Computed values

Q: What does r²SCAN give for an extra K atom in amorphous Ga2O3 (charge +1, mean over cells' lowest sites) (remark: a learned potential made the glass)?
A: The net Bader charge of K is 0.85 e and the M_tot is 0 Bohr magnetons.

Task: estimate the r2SCAN+rVV10 result for free-standing monolayer h-BN with a Stone-Wales defect and one adsorbed K atom (where it lands from above) (remark: the atom heals the defect).
Answer: net Bader charge of K 0.17 e, site-projected moment of K (Hirshfeld scheme) 0.76 Bohr magnetons, M_tot 1 Bohr magnetons, d_min(K–N) 3.54 Å and d_min(K–B) 3.56 Å

Task: estimate the r²SCAN result for an extra K atom in hydrogenated amorphous silicon carbonitride (SiCN:H) with 39% H (charge +1, mean over cells) (remark: the glass is a bond-switching model).
Answer: Q_Bader(K) at the initial minimum of the migration path 0.87 e, M_tot (initial state of migration) 0 Bohr magnetons, distance from K to its nearest atom at the start of migration 2.59 Å and host strain energy at the start of the migration path 0.34 eV

Task: estimate the r²SCAN result for an K atom inserted into amorphous Zn2SiO4 (charge +1, mean over cells) (remark: a learned potential made the glass).
Answer: Q_Bader(K) at the initial minimum of the migration path 0.84 e, M_tot (initial state of migration) 0 Bohr magnetons, distance from K to its nearest atom at the start of migration 2.51 Å and host strain energy at the start of the migration path 0.67 eV

Q: What does r2SCAN+rVV10 give for one K atom on substrate-free monolayer 1H-WSe2 with an isolated O_Se point defect in the top Se sublayer (where it lands from below)?
A: The net Bader charge of K is 0.90 e and the d_min(K–Se) is 3.18 Å.

Q: What does r²SCAN give for an K atom inserted into amorphous Nb2O5 (charge +1, mean over cells) (remark: a learned potential made the glass)?
A: The Q_Bader(K) at the saddle point of the migration path is 0.82 e, the total spin moment at the transition state (TS) of the hop is 0 Bohr magnetons, the nearest-neighbor distance of K at the transition state of migration is 2.40 Å and the E_strain(TS) of the amorphous host, migration is 1.08 eV.

Task: estimate the r2SCAN+rVV10 result for one K atom on free-standing monolayer GaSe with one Se vacancy in the upper face (where it lands from below).
Answer: net Bader charge of K 0.89 e, site-projected moment of K (Hirshfeld scheme) 0.00 Bohr magnetons, M_tot 1 Bohr magnetons and d_min(K–Se) 3.24 Å

Task: estimate the r2SCAN+rVV10 result for free-standing monolayer 1H-MoS2 with one Nb_Mo substitutional defect and one adsorbed K atom (where it lands).
Answer: net Bader charge of K 0.90 e, site-projected moment of K (Hirshfeld scheme) 0.00 Bohr magnetons, M_tot 0 Bohr magnetons and d_min(K–S) 3.09 Å

Q: What does r²SCAN give for an K atom inserted into amorphous Al3O3N (charge +1, mean over cells' lowest sites) (remark: a learned potential made the glass)?
A: The net Bader charge of K is 0.79 e and the M_tot is 0 Bohr magnetons.